| compound | symmetry | system | functional | remark | result |
|---|---|---|---|---|---|
| Ru8Si | I4/mmm, No. 139 | uniaxial [110] strain of +2.4%, laterally clamped | r2SCAN | doubtful | energy relative to the unstrained cell 10.85 meV/atom |
| Ga8TeSe4S3 | P3m1, No. 156 | -0.8% isotropic strain within the (0001) plane | PET-OMAD-S+D3(BJ) (machine-learned potential) | - | energy relative to the unstrained cell 1.088 meV/atom; mean in-plane stress, positive in tension -0.997 GPa |